Calculated properties

Q: What does rev-vdW-DF2 give for the band of the symmetric Si-Cl stretch of Cl bonded to Si (mixed with the skeletal bend at Si bonded to two Cl, O and Si; Si-Si stretch of Si bonded to three Cl and Si; the 3rd highest in wavenumber of 3 such; one mode per cell) at the reacting site after the step O-H* + Si2Cl6 → O-Si(SiCl3)Cl2* + HCl (SiCl3 = trichlorosilyl) on OH-terminated amorphous InGaZnO₄ (6.9 OH nm⁻²) (computational cell 1.2 nm² in area) (remark: such values missed their lab check in r2SCAN+rVV10; one small patch, and a learned potential made the glass; the product may have lower forms)?
A: The harmonic frequency is 353 cm-1.

Task: estimate the rev-vdW-DF2 result for the band of the antisymmetric N-C stretch of CH bonded to two C and N (mixed with the rock of CH3 bonded to C; one mode per cell) at the reacting site after the step SiH3(NiPr2) → SiH3* + NiPr2* on clean Ru(0001) surface (computational cell 1.0 nm² in area) (remark: such values missed their lab check in r2SCAN+rVV10; the product may have lower forms).
Answer: harmonic frequency 940 cm-1

Q: What does rev-vdW-DF2 give for the band of the rock of CH3 bonded to C (mixed with the skeletal bend at C bonded to three C and O; skeletal bend at Hf bonded to two Cl and three O; the 5th highest in wavenumber of 5 such; one mode per cell) at the reacting site after the step O-HfCl3* + tBuOH → O-HfCl2(OtBu)* + HCl (earlier: HfCl4 binds at O-H and loses Cl as HCl) on α-cristobalite SiO2(101) with 4.9 single silanols per nm² (1.6 nm² cell) (remark: such values missed their lab check in r2SCAN+rVV10; the product may have lower forms)?
A: The harmonic frequency is 447 cm-1.

Task: estimate the r2SCAN+rVV10 result for a gain peak (mostly the Mo-O stretch of O bonded to Mo) in the infrared difference spectrum (after less before, reacting groups only, field normal to the surface, 20 cm-1 line width) of the step MoF6 → MoF5* + F* on bare monoclinic HfO2(-111) (1.3 nm² cell) (remark: such values missed their lab check in r2SCAN+rVV10; other bonds also changed, which the equation doesn't show; the product may have lower forms).
Answer: harmonic frequency 1062 cm-1

Q: What does r2SCAN+rVV10 give for the band of the C-H stretch of CH bonded to two C and two Mo (4 modes per cell) at the reacting site before the step C5H5* + H* → CpH (earlier: CpH dissociates at a bond to H) on clean Mo(110) surface (computational cell 1.1 nm² in area) (remark: such values missed their lab check in r2SCAN+rVV10)?
A: The ω_harm (intensity-weighted mean) is 3125 cm-1, the ν_anh (Morse estimate) is 2992 cm-1 and the harmonic frequency with H replaced by D is 2305 cm-1.

Q: What does r2SCAN+rVV10 give for the band of the N-H stretch of hydrogen-bonded NH bonded to two Si (one mode per cell) at the reacting site before the step O-H* + Hf(NMe2)4 → O-Hf(NMe2)3* + HNMe2 on β-Si3N4(0001) with 6.0 OH and 6.0 NH per nm² (1.5 nm² cell) (remark: such values missed their lab check in r2SCAN+rVV10)?
A: The harmonic frequency is 3406 cm-1 and the harmonic frequency with H replaced by D is 2488 cm-1.

Q: What does DFT (r2SCAN) give for the Al-Be pair (AlGa–BeGa) in hexagonal GaN (charge 0, Cs symmetry, local vibrational mode: the 5th highest of 8, in a phonon gap) (remark: its lab check passed, but had no case like this)?
A: The harmonic vibrational frequency is 440 cm-1 and the harmonic LVM frequency for ¹⁵N instead of ¹⁴N at one nitrogen located 1.88 Å from the defect aluminum is 434 cm-1.

Task: estimate the r2SCAN+rVV10 result for the band of the Hf-N stretch of N bonded to two C and Hf (mixed with the rock of CH3 bonded to C; skeletal bend at N bonded to two C and Hf; one mode per cell) at the reacting site after the step Si-H* + Hf(NEt2)4 → Si-Hf(NEt2)3* + HNEt2 on H/Si(100)-(2×1) at 1 ML coverage (one H on each dimerized Si) (computational cell 1.2 nm² in area) (remark: the product may have lower forms).
Answer: harmonic frequency 458 cm-1 and harmonic frequency with H replaced by D 408 cm-1

Task: estimate the DFT (r2SCAN) result for the Al-vacancy pair (AlLa–VO) in hexagonal La₂O₃ (space group P3̄m1) (charge -1, at a 4-fold site of O, C1 but nearly Cs symmetry, local vibrational mode: the 2nd highest of 2, mainly a stretch of O-Al) (remark: its lab check passed, but had no case like this; may lie within the host's longitudinal optical band).
Answer: harmonic vibrational frequency 575 cm-1 and ω_harm (¹⁶O→¹⁸O, one O at 1.85 Å from defect Al) 562 cm-1

Q: What does hybrid DFT (HSE06) give for Ga on Ge's site next to interstitial O in diamond-cubic Ge (space group Fd-3m) (at the measured lattice, charge -1, C1 but nearly Cs symmetry, local vibrational mode: the highest of 2, an asymmetric Ge-O-Ge stretch)?
A: The harmonic vibrational frequency (64-site supercell, single k-point) is 842 cm-1.

Task: estimate the RPBE result for the Cl-P pair (ClSe–PSe) in 2H-WSe₂ (2H polytype, at the measured lattice, charge 0, C3v symmetry, local vibrational mode: the highest of 2).
Answer: harmonic vibrational frequency 375 cm-1

Q: What does RPBE at r2SCAN's lattice give for the B-Ga pair (BMg–GaMg) in rock-salt MgO (charge +2, Cs symmetry, local vibrational mode: the 3rd highest of 4, mostly of atoms other than the defect's B) (remark: its lab check passed, but had no case like this)?
A: The harmonic vibrational frequency is 839 cm-1.

Task: estimate the rev-vdW-DF2 result for the band of the skeletal bend at Si bonded to three F and Ir (the lower in wavenumber of 2 such; 2 modes per cell) at the reacting site before the step F* + SiF3* → SiF4 (earlier: SiF4 dissociates at its bond to F) on clean Ir(111) surface (computational cell 1.0 nm² in area) (remark: such values missed their lab check in r2SCAN+rVV10).
Answer: ω_harm (intensity-weighted mean) 298 cm-1